Calculated properties

- O vacancy near the amorphous Hf₀.₅Zr₀.₅O₂/amorphous SiO₂ interface, 0.3 Å deep in a-Hf₀.₅Zr₀.₅O₂, measured from interface 1: DFT-HSE06 (remark: one site in one model; a lower structure may be missing; this method missed its lab check) Fermi level above the amorphous Hf₀.₅Zr₀.₅O₂ VBM at which charge states +2 and 0 have equal formation energy 3.26 eV